RaHg4F12 (space group Im-3m, cubic) was studied in r²SCAN, where its R at λ = 450 nm equals 1 %, its R at λ = 550 nm equals 1 %, its R at λ = 633 nm equals 10 % and its R at λ = 650 nm equals 13 %.
Ba2TaO4 (space group I4/mmm, tetragonal) was studied in r²SCAN, where its R at λ = 633 nm equals 12 % and its R at λ = 650 nm equals 18 %.